ordered Cd0.5Zn0.5Te in I-42d by the study of doping limits (r2SCAN+rVV10, against HSE06's band edges) → n-type doping limit below the conduction-band bottom 0.09 eV, p-type doping limit above the valence-band top -0.45 eV